Simulation summary

formula & space group & system & method & remark & result \\
\hline
4-atom Ti cluster on the Ru(0001) surface & - & lowest-energy structure found, unreacted with the surface & r2SCAN+rVV10 & this method missed its lab check & −E$_{form}$ per atom of the adsorbed cluster, relative to isolated adatoms (positive = stable) -0.12 eV; energy cost of splitting off one atom as an isolated adatom -0.33 eV; excess energy per atom relative to the bulk metal -0.88 eV; cluster binding energy per atom with respect to atoms in vacuum (> 0 if bound) 5.76 eV; dissociation energy into adsorbed 2-atom and 2-atom clusters -0.21 eV \\
Ca-substituted perovskite SrTiO$_{3}$ (4 Ca on Sr sites per 8 formula units) & - & (110)-oriented film, +2% biaxial epitaxial strain, one SQS supercell, P1 symmetry, a$_{pc}$ ≤ b$_{pc}$ & r2SCAN+rVV10 & this method missed its lab check; the perovskite cell's tilts and polarity may come from its cation order; for one orientation of the dopants; the cell is polar, so this may be a frozen ferroelectric's response; r2SCAN+rVV10 missed a lab check of how strain shifts anatase's soft mode; omits the quantum motion that keeps real SrTiO3 non-polar & soft-mode frequency along the a axis 53 1/cm; frequency of the b-polarised soft phonon 87 1/cm; soft TO mode frequency for E ∥ c 64 1/cm; relative weight of the soft mode in the phonon part of the permittivity (E ∥ a) 0.15; ratio of the soft-mode dielectric strength to the ionic permittivity along b 0.20; c-axis soft-mode contribution normalized to the c-axis ionic dielectric constant 0.17 \\
gaseous NbF3 & - & name: niobium trifluoride & PBE0-D3(BJ)//ωB97X-D3(BJ) & not checked against measurements; a ground state's spin is unsure & vertical ionization potential 8.80 eV; adiabatic ionization potential 8.33 eV; vertical EA 0.88 eV; adiabatic electron affinity 0.92 eV; vertical detachment energy of the anion 1.02 eV \\
hydroxylated (101) face of α-cristobalite SiO$_{2}$ with 4.9 OH nm⁻² present as single silanols & - & band of the rock of CH3 bonded to C (mixed with the wag of CH2 bonded to C and Si; one mode per cell) at the reacting site after the step O-H* + Si(nPr)(OMe)3 → O-Si(nPr)(OMe)2* + MeOH, lateral cell size 1.6 nm² & r2SCAN+rVV10 & such values missed their lab check in r2SCAN+rVV10; the product may have lower forms & harmonic vibrational wavenumber ν̃ 1039 1/cm \\
amorphous In2O3 & - & O atom (bonded to 3 In; 3.16 Å from the defect) at an O vacancy (charge 0; the missing O was bonded to 3 In; nearest metals In at 1.8 Å, In at 1.8 Å, In at 2.5 Å, In at 3.4 Å and In at 3.7 Å) & DFT-r2SCAN & not checked against measurements; a learned potential made the glass; with the core hole its sign may differ & ΔE$_{B}$(O 1s, initial state) with respect to the pristine-film O average 0.04 eV; ΔE$_{B}$(O 1s, initial state) with respect to the same site in the defect-free cell 0.01 eV \\
the gas-phase ion-pair formation e⁻ + Sc(SiMe3)Cl2 → ScCl2⁻ + SiMe3⁺ + e⁻ & - & - & B2GP-PLYP-D3(BJ)//ωB97X-D3(BJ) & not checked against measurements & 0 K thermochemical threshold energy 6.98 eV \\
free pair of neutral cadmium and antimony atoms & - & lowest-lying state found, central collision (b = 0), energy in the centre-of-mass frame & scalar-relativistic r2SCAN & not checked against measurements & minimum internuclear distance at a collision energy of 1 eV 2.260 angstrom; minimum internuclear distance at a collision energy of 3 eV 2.045 angstrom; minimum internuclear distance at a collision energy of 10 eV 1.779 angstrom; minimum internuclear distance at a collision energy of 30 eV 1.518 angstrom; minimum internuclear distance at a collision energy of 100 eV 1.236 angstrom; minimum internuclear distance at a collision energy of 300 eV 0.987 angstrom \\
hydrogen-doped SnO$_{2}$ (space group P42/mnm) with 3.12% of the oxygen substituted (1.7×10²¹ dopant atoms/cm³) & - & periodically doped with neutral impurities, r2SCAN cell parameters from before doping & DFT-r2SCAN & not checked against measurements & direction-averaged linear strain of the lattice at zero stress 0.366 %; c-axis lattice strain upon cell relaxation 0.505 %; lattice strain ε$_{⊥c}$ for an unconstrained cell 0.296 %; lattice strain Δa/a$_{0}$ normalised by the number of dopant atoms per unit volume 2.12 Å3; theoretical lattice-strain contribution to the doping-induced band gap change -0.133 eV \\
AlH(AsH$_{3}$)⁺ + H + 2e⁻ channel in electron ionization of gaseous AlH$_{2}$(AsH$_{3}$) & - & - & B2GP-PLYP-D3(BJ)//ωB97X-D3(BJ) & not checked against measurements & 0 K thermochemical threshold energy 9.19 eV \\
free-standing HfO$_{2}$ slab (parent phase: tetragonal P42/nmc, orientation: (001), cation layers: 6) & - & planes indexed using lattice constants 3.6, 3.6, 5.2 Å, after adsorption of 4 H$_{2}$O on each face of the 25 Å² cell & r2SCAN on r2SCAN+rVV10 geometries & not checked against measurements & bulk energy of the parent phase with respect to monoclinic P21/c bulk 147.5 meV per cation \\
reaction Ir(Cp)* + H* → Ir* + CpH* on Ir(111) & - & - & harmonic transition-state theory on RPBE//rev-vdW-DF2 & the saddle is only one stage's, and another may be higher; DFT didn't follow the whole path & log10(k$_{f}$/s⁻¹) at 200 °C, per site at unit coverages -18.3; log10(k$_{f}$/s⁻¹) at 300 °C, per site at unit coverages -13.1; log10(k$_{f}$/s⁻¹) at 400 °C, per site at unit coverages -9.4; log10 k$_{b}$ (s⁻¹ per site, unit coverages) at 300 °C 3.2 \\
an extra Tl atom in organosilicate glass (SiCOH) with CH2 as a quarter of its bridges & - & charge +1, Fermi level at mid-gap, mean over cells' lowest sites & DD-PBE0 on r2SCAN geometries & not checked against measurements; the glass is a bond-switching model & incorporation energy relative to an isolated Tl atom -1.56 eV \\
C-type yttrium oxide & - & $\mathrm{Si_{O}}$ defect & DFT-HSE06 & this charge state isn't settled & nearest-neighbor Si-O distance (charge state +6) 1.62 angstrom; displacement of Si from the lattice site in charge state +6 2.36 angstrom; nearest-neighbor Si-O distance (charge state +5) 1.62 angstrom; displacement of Si from the lattice site in charge state +5 2.41 angstrom; nearest-neighbor Si-O distance (charge state +4) 1.68 angstrom; displacement of Si from the lattice site in charge state +4 2.35 angstrom \\
zinc blende Si$_{0.5}$Ge$_{0.5}$ & F$\bar{4}$3m, no. 216 & $\mathrm{O_{i}}$ defect, an ordered alloy, charge 0, Cs symmetry, local vibrational mode: the highest of 2, mainly a stretch of Si-O & DFT-r2SCAN & - & proportion of the vibrational mode's kinetic energy localised on the oxygen of the defect 0.78; fractional contribution to the mode kinetic energy from a Si neighbour 1.61 Å away from the O of the defect 0.21; angular deviation from ⟨111⟩ of the motion of the oxygen atom in the defect 5 ° \\
perovskite-structured CaZrO$_{3}$ & - & P21/c film in (111) orientation, strained +2% along both in-plane directions, a ≤ b ≤ c in the pseudocubic basis & PBEsol on r2SCAN+rVV10 geometries & this method missed its lab check & electronic dielectric constant along a 4.71; ε$_{∞}$ along b 4.71; ε$_{∞}$ along c 4.65 \\
elementary step MoO(NH)* → Mo(NH)* + O* on β-Mo$_{2}$N(001) (Mo/N termination) & - & - & harmonic transition-state theory on RPBE//rev-vdW-DF2 & the saddle has no imaginary mode on a rigid slab & log10 of the rate constant of the forward reaction in s⁻¹ at 200 °C -11.5; log10 of the rate constant of the forward reaction in s⁻¹ at 300 °C -7.2; log10 of the rate constant of the forward reaction in s⁻¹ at 400 °C -4.1 \\
SiCl3CH3 adsorbed on Si-terminated ZrSi2(021) (axes c < a < b) & - & - & detailed balance with unit sticking on optB88-vdW//rev-vdW-DF2 & the same calculation in rev-vdW-DF2 missed its lab check on binding energies & log10(k$_{des}$/s⁻¹) at 200 °C 11.2; log10(k$_{des}$/s⁻¹) at 300 °C 11.9; log10(k$_{des}$/s⁻¹) at 400 °C 12.4 \\
gas-phase dissociation HfCp2Br2⁻ → HfCp2Br⁻ + Br & - & - & ωB97M-V//ωB97X-D3(BJ) & not checked against measurements & fragmentation energy at 0 K 4.28 eV \\
third intermediate in the aqueous cleavage of the Sn-O bond of Sn(OH)3-OGa(OH)2(H2O) (a cluster model of an oxide of In, Ga, Zn or Sn, such as IGZO or ITO) by H2O2 (keeping its O-O bond) & - & 3 further explicit waters, etchant at 1 mol/L, a path on which the metal first binds the new group; at this point: with the bond whole and a new group other than water on the metal & ωB97M-V/SMD//B3LYP-D4 & - & Wiberg index of the scissile Sn–O bond to the leaving group 0.11; central Sn atomic charge (IAO) 1.95 e; partial charge on the leaving oxygen from intrinsic atomic orbital analysis -0.70 e \\
WO⁻ formation through loss of neutral NH$_{2}$ in DEA to gaseous WO(NH$_{2}$) & - & - & PBE0-D3(BJ)//ωB97X-D3(BJ) & not checked against measurements & 0 K thermochemical threshold energy 3.03 eV \\
the gas-phase abstraction TiCl3 + H → TiCl2 + HCl & - & - & collision-limit rate theory on r2SCAN-D4//ωB97X-D3(BJ) & not checked against measurements; no saddle was found, and the real rate may be far lower; one step's saddle wasn't found in DFT & upper bound on log10(k$_{∞}$/cm³ molecule⁻¹ s⁻¹) at 100 °C -11.5; upper bound on log10(k$_{∞}$/cm³ molecule⁻¹ s⁻¹) at 200 °C -10.7; upper bound on log10(k$_{∞}$/cm³ molecule⁻¹ s⁻¹) at 300 °C -10.2; upper bound on log10(k$_{∞}$/cm³ molecule⁻¹ s⁻¹) at 400 °C -9.8 \\
cubic Ni (nickel) & Fm$\bar{3}$m, no. 225 & single Ni vacancy at the (1/2)a⟨110⟩ edge dislocation, Burgers vector b = 1/2⟨110⟩, ξ = ⟨112⟩, glide on (111), linear defect density of 1 per 8.7 Å & r2SCAN on RPBE geometries & this method missed its lab check & binding energy to the dislocation (positive = attractive) 0.44 eV \\
Heusler LuPd$_{2}$In & - & r2SCAN-optimized geometry & HSE06 + Boltzmann transport with a constant mean free path & the same calculation in r2SCAN missed its lab check; the mean Hall coefficient's sign depends on the scattering that is assumed & ordinary Hall coefficient R$_{0}$ in the weak-field limit at 295 K (negative for electron-like carriers) 0.810 ×10⁻¹⁰ m³/C \\
4H-silicon carbide & P6$_{3}$mc, no. 186 & $\mathrm{Ta_{i}}$ defect, total magnetization (μB): 1 for q = +4, 0 for q = +3 & DFT-HSE06 & the same atoms are lower as another defect; an unsure charge correction; such energies were too low in their lab check & vertical emission energy for radiative capture of an electron by the defect in charge state +4 2.39 eV; vertical optical transition energy for hole ionization at q = +4 0.75 eV \\
180° DW on (21$\bar{3}$0) in wurtzite-type ZnSe & - & IDB* wall with one kink per 2.5 unit cells, moving by kink propagation, +3% biaxial strain in the basal plane & r2SCAN+rVV10 & not checked against measurements; small changes of the gap are unreliable & theoretical energy band gap (of a single domain, on the supercell's k-mesh) 1.72 eV; theoretical energy band gap (with the walls, on the supercell's k-mesh) 1.71 eV; E$_{VBM}$ − E$_{VBM}$(single domain) 0.02 eV; CBM relative to the single-domain CBM 0.01 eV \\
gas-phase ion-pair formation e⁻ + IO → O⁻ + I⁺ + e⁻ & - & - & ωB97M-V//ωB97X-D3(BJ) & not checked against measurements & 0 K thermochemical threshold energy 11.01 eV \\
aqueous cleavage of the Si-O bond of SiF3-OB(OH)3⁻ (a cluster model of borosilicate glass) by water & - & associative mechanism, in pure water, 3 extra water molecules treated explicitly & LC-ωPBE-D3(BJ)/SMD//B3LYP-D4 & this method missed its lab check; in ωB97M-V/SMD it lies below a neighboring minimum, so is no barrier from that side & G$_{rel}$ of the 2nd TS (H transfer, 25 °C, reference: reactants at infinite separation) 14.5 kJ mol⁻¹ \\
a-In–Ga–Zn–O with cation ratio In:Ga:Zn = 1:1:2 & - & O atom (bonded to 2 In, 1 Ga and 1 Zn; 3.03 Å from the defect) at an O vacancy holding two H (charge 0; as two H on metals; the missing O was bonded to 1 In, 1 Ga and 2 Zn; nearest metals In at 1.9 Å, Zn at 2.4 Å, Zn at 2.4 Å, Ga at 2.7 Å and Zn at 3.4 Å) & DFT-r2SCAN & not checked against measurements; a learned potential made the glass; includes a lasting rearrangement of the glass; with the core hole its sign may differ & ΔE$_{B}$(O 1s, initial state) with respect to the pristine-film O average 0.41 eV; ΔE$_{B}$(O 1s, initial state) with respect to the same site in the defect-free cell 0.12 eV \\
free-standing ZrO$_{2}$ slab (parent phase: monoclinic P21/c, orientation: (100), cation layers: 6) & - & replacement of 3 O by 2 N at an areal density of 1 per 28 Å² on each face & r2SCAN+rVV10 & not checked against measurements & d_1,2 (cation layers numbered from the surface, mean of both surfaces) 2.075 angstrom; d_2,3 (cation layers numbered from the surface, mean of both surfaces) 2.808 angstrom; d_3,4 (cation layers numbered from the surface, mean of both surfaces) 2.255 angstrom \\
underdense amorphous InGaZnO$_{4}$ of density 4.75 g/cm³ & - & In atom (with a share of the trapped electrons; neighbours O at 2.12, 2.18 and 2.30 Å; nearest metal Ga at 3.04 Å; 1.62 Å from the defect) at an O vacancy (charge 0; the missing O was bonded to 3 In and 1 Ga; nearest metals In at 1.6 Å, In at 2.2 Å, In at 2.5 Å, Ga at 2.6 Å and Zn at 3.4 Å) & DFT-r2SCAN & such values missed their lab check, which had only other elements; a learned potential made the glass & quadrupole coupling constant C_Q of ¹¹⁵In -381 MHz; asymmetry parameter of the nuclear quadrupole interaction 0.76 \\
near-interfacial V_O in an amorphous HfO$_{2}$/Al$_{2}$O$_{3}$ bilayer, both layers amorphous & - & at a depth of 3.1 Å in amorphous Al$_{2}$O$_{3}$ from interface 2, 3-fold coordinated by Al & DFT-HSE06 & one site in one model; a metastable level; this method missed its lab check & E(+1/0) − E$_{V}$, with E$_{V}$ of amorphous HfO$_{2}$ 3.54 eV; (+1/0) charge transition level below the CBM of amorphous HfO$_{2}$ 2.01 eV; E(+1/0) − E$_{V}$, with E$_{V}$ of amorphous Al$_{2}$O$_{3}$ 3.42 eV; (+1/0) charge transition level below the CBM of amorphous Al$_{2}$O$_{3}$ 2.02 eV \\
one Ir atom dissolved in the fluorosilicate dielectric (SiOF) with 7% F & - & charge q = +3, E$_{F}$ − E$_{VBM}$ = E$_{g}$/2, mean of the per-cell minimum-energy sites & DFT-r2SCAN & not checked against measurements; the glass is a bond-switching model & heat of solution relative to bulk Ir 12.23 eV; incorporation energy relative to an isolated Ir atom 5.13 eV \\